Simulation summary

LDA predicts that Hf2NbC3 (I4/mmm) (remark: doubtful: it includes the strain energy of another functional's geometry) has a formation energy per atom of -0.89 eV atom⁻¹.
GGA-PBEsol gives the (10-10) facet of K4ZnSb2 (R-3m) (t_film = 5.1 Å) an ionization potential of 1.97 eV.
HSE06 predicts that IrPt5Pd4Si5 (C2) (near pair) has a DOS near E_F (about ±0.4 eV) of 0.253 states/eV per atom.
r²SCAN gives Li substituting for Zn (site 1 of 4) in Zn6SeTe5 (Pmm2) (1 in 12) a lattice constant a of 4.242 Å, a lattice parameter b of 12.88 Å, a lattice parameter c of 6.041 Å, an avg. dopant–NN distance (4 neighbors) of 2.644 Å and a lattice volume change on a per-atom basis of -0.119 %.